CuCo<sub>2</sub>Se<sub>2</sub> [P-4m2] | DFT (r2SCAN) | density 6.46 g/cm³ | energy above the convex hull of competing phases 199 meV per atom | crystal binding energy relative to isolated atoms 3.73 eV atom⁻¹ | D(E<sub>F</sub>) 0.55 per eV per atom
YCoB<sub>2</sub>O<sub>6</sub> [Pbcn], spin polarisation off | r²SCAN+U | density 5.12 g/cm³